DFT results

formula & symmetry & system & functional & remark & result \\
\hline
HfZrTi2As2 & I4mm & (100) surface, 3.7 Å film & GGA-PBEsol & - & DOS within ~0.2 eV of E$_F$ 1.365 states/eV per atom \\
Ti$_2$Rh & I4/mmm & (110) slab, thickness t = 8.6 Å & GGA-PBEsol & - & DOS within ~0.2 eV of E$_F$ 1.245 states/eV per atom \\
Mn3Au4 & I4/mmm & (110) surface, 9.3 Å film & r²SCAN & not the ground state & DOS within ~0.2 eV of E$_F$ 0.441 states/eV per atom; spin polarization ratio near the Fermi energy -27.48 %; largest single-site spin moment (m$_{max}$) 4.424 μB \\
Pd$_4$Cu$_3$Al$_2$ & P$\bar{3}$m1 & (11$\bar{2}$0) slab, thickness t = 8.4 Å & r²SCAN & doubtful & DOS within ~0.2 eV of E$_F$ 0.343 states/eV per atom \\
AgSn$_2$Bi & P2$_1$/m & (010) slab, thickness t = 13.0 Å & WC & - & DOS within ~0.2 eV of E$_F$ 0.624 states/eV per atom \\
Zr$_2$NiAsP & P6$_3$/mmc & (11$\bar{2}$0) slab, thickness t = 3.8 Å & r²SCAN & - & DOS within ~0.2 eV of E$_F$ 0.866 states/eV per atom \\
NdNiSb$_2$ & P4/nmm & - & PBEsol+U & - & DOS within ~0.2 eV of E$_F$ 1.275 states/eV per atom; spin polarization ratio near the Fermi energy 57.35 %; largest single-site spin moment (m$_{max}$) 3.581 μB \\
Sc4FeCo3 & I4/mmm & (100) surface, 6.5 Å film & r2SCAN+rVV10 & - & DOS within ~0.2 eV of E$_F$ 0.797 states/eV per atom; largest single-site spin moment (m$_{max}$) 2.676 μB \\
VCo2Ga3 & P4/mmm & - & SOGGA & - & DOS within ~0.2 eV of E$_F$ 0.635 states/eV per atom \\
HfCoSi$_2$ & Cmcm & - & DFT-LDA & - & DOS within ~0.2 eV of E$_F$ 0.400 states/eV per atom \\
NbPd$_8$ & - & (100) film, ~8 Å thick ({110} of the parent cubic lattice), outermost Pd replaced by Pt & rMS-RPBEl & - & DOS within ~0.2 eV of E$_F$ 1.228 states/eV per atom \\
IrCu2 & P-3m1 & (0001) surface, 6.3 Å film & WC & - & DOS within ~0.2 eV of E$_F$ 0.939 states/eV per atom \\